Calculated properties

crystal & case & method & remark & result \\
\hline
the gas-phase dissociation i-C3F7 → CF3CCF3 + F & parent molecule: heptafluoroisopropyl radical & PBE0-D3(BJ)//ωB97X-D3(BJ) & not checked against measurements & dissociation energy at 0 K 5.07 eV \\
a 5-atom Ru cluster on bare monoclinic ZrO2(-111) & unreacted with the surface & PBEsol & the same calculation in r2SCAN+rVV10 missed its lab check & energy of the heaped or upright form less the flat-lying form -1.25 eV \\